[MEAM (force field)] PtCu2 [P-3m1], (10-10)-oriented surface, 9.2 Å thick film: surface energy = 1.6 J/m2
[hybrid DFT (HSE06)] Y2NiAs2 [P63/mmc], (11-20)-oriented surface, 6.1 Å thick film (remark: doubtful: it includes the strain energy of another functional's geometry): surface energy = 1.5 J/m2
[TM] Y5HfP6 [C2/m], (010)-oriented surface, 17.6 Å thick film (remark: doubtful: it includes the strain energy of another functional's geometry): surface energy = 1.6 J/m2
[hybrid DFT (HSE06)] NpTe [Fm-3m], (110) surface, 4.3 Å film (remark: doubtful: it includes the strain energy of another functional's geometry): surface energy = 0.2 J/m2
[DFT (PBEsol)] Pt3Cu [R-3m], (11-20) surface, 8.2 Å film: surface energy = 2.4 J/m2
[MS-PBEl] Ni5SnAs2 [Immm], (001)-oriented surface, 11.1 Å thick film (remark: doubtful: it includes the strain energy of another functional's geometry): surface energy = 1.2 J/m2
[MACE-MPA-0 (machine-learned potential)] TiVMoCo [F-43m], (110)-oriented surface, 6.3 Å thick film: surface energy = 2.4 J/m2
[DFT (PBEsol)] Cu3Al [P63/mmc], (10-10)-oriented surface, 8.9 Å thick film: surface energy = 1.6 J/m2
[vdW-DF-cx] NiGeO3 [R-3], (0001)-oriented surface, 9.1 Å thick film (remark: doubtful: it includes the strain energy of another functional's geometry): surface energy = 1.2 J/m2
[MACE-MPA-0 (machine-learned potential)] Sc4HfN4 [R-3m], (10-11)-oriented surface, 5.5 Å thick film: surface energy = 2.0 J/m2
[DFT (PBEsol)] Hf5TiN5 [C2/m], (100)-oriented surface, 14.1 Å thick film: surface energy = 3.1 J/m2
[N12] Y3AgCu2 [P4/mmm], (110)-oriented surface, 9.8 Å thick film (remark: doubtful: it includes the strain energy of another functional's geometry): surface energy = 1.2 J/m2
[r²SCAN+D3(BJ)-ATM+SOC] Mg5Rh4Ga2 [P-1], (001)-oriented surface, 22.4 Å thick film (remark: doubtful: it includes the strain energy of another functional's geometry): surface energy = 1.9 J/m2
[rev-vdW-DF2] Sc4Ru2ZnGa [R-3m], (11-20)-oriented surface, 11.4 Å thick film (remark: doubtful: it includes the strain energy of another functional's geometry): surface energy = 1.6 J/m2
[DFT (r2SCAN)] InGaB2As4 [P1], (010) surface, 5.5 Å film: surface energy = 0.7 J/m2
[r²SCAN+rVV10] Na4TlI5 [Immm], (010) surface, 13.2 Å film: surface energy = 0.2 J/m2
[HSE12s] Sr2AgAl [P21/m], (010)-oriented surface, 11.6 Å thick film (remark: doubtful: it includes the strain energy of another functional's geometry): surface energy = 0.6 J/m2
[r²SCAN+SOC] Ca2LaCu [P4mm], (110)-oriented surface, 10.2 Å thick film (remark: doubtful: it includes the strain energy of another functional's geometry): surface energy = 0.6 J/m2
[MACE-MPA-0 (machine-learned potential)] CsHgTlCl6 [P312], (11-20)-oriented surface, 3.4 Å thick film: surface energy = 0.0 J/m2
[DFT (PBEsol)] Pt5In [C2/m], (010)-oriented surface, 8.5 Å thick film: surface energy = 2.2 J/m2
[MACE-MPA-0 (machine-learned potential)] InGaP2 [R-3m], (11-20) surface, 8.0 Å film: surface energy = 0.5 J/m2
[DFT (r2SCAN)] Ca2MgIn6 [P-3m1], (10-10)-oriented surface, 11.1 Å thick film: surface energy = 0.5 J/m2
[DFT (PBEsol)] TaAlSi [P3212], (0001) surface, 13.5 Å film: surface energy = 2.2 J/m2
[DFT (r2SCAN)] Hf4AuGeN2 [P-6m2], (11-20)-oriented surface, 4.8 Å thick film: surface energy = 1.8 J/m2